HSE06 predicts that a Si dangling bond with N_3 back-bonding and an added F, near the Si3N4/GaN interface on the polar faces (1.0 Å deep in a-Si3N4 on N-face GaN (000-1), interface 2) (remark: one site in one model; this method missed its lab check) has an isotropic N-14 hyperfine coupling of the atom with the most spin (charge state +1) of 29.3 MHz. HSE06 gives V_Ga near the interface of HfO2 with the (0001) face of GaN (GaN (000-1) N-face against HfO2, interface 2, 1.6 Å into GaN, site bonded to 4 N) (remark: one site in one model; this method missed its lab check) an isotropic N-14 hyperfine coupling of the atom with the most spin (charge state +2) of 15.3 MHz. HSE06 predicts that a Ga vacancy near the interface of SiO2 on the polar faces of Al0.25Ga0.75N (0.8 Å into the Al0.25Ga0.75N from interface 1, the metal face, (0001), of Al0.25Ga0.75N against SiO2, at a site bonded to 3 N + 1 O) (remark: one site in one model; this method missed its lab check) has an isotropic N-14 hyperfine coupling of the atom with the most spin (charge state +1) of 27.7 MHz. HSE06 gives N-decorated O vacancy near the interface of amorphous SiO2 on amorphous InGaZnO4 (interface model 2) (d_int = 0.5 Å (in a-InGaZnO4, from interface #2)) (remark: one site in one model; this method missed its lab check) an isotropic N-14 hyperfine coupling of the atom with the most spin (charge state +4) of 47.3 MHz. HSE06 gives near-interfacial V_O defect with one N atom added, a-Al2O3 on a-InGaZnO4 (d_int = 1.6 Å (in a-InGaZnO4, from interface #2)) (remark: one site in one model; this method missed its lab check) an isotropic N-14 hyperfine coupling of the atom with the most spin (charge state +4) of 41.5 MHz.